Simulation summary

| crystal | system | functional | remark | result |
|---|---|---|---|---|
| α-aluminum oxide | Al vacancy, +3 charge state, S = 2, near-C1 symmetry | DD-PBE0 on HSE06 geometries | a lower, rearranged state exists; the state is in doubt; the ground state is unsure | spin population summed over all Al atoms -0.07 electrons; spin population summed over all O atoms 4.07 electrons |
| aluminum nitride | C on the N site, +1 charge state, S = 1, near-C1 symmetry | DD-PBE0 on HSE06 geometries | - | spin population summed over all Al atoms 0.21 electrons; spin population summed over all C atoms 1.24 electrons; spin population summed over all N atoms 0.55 electrons |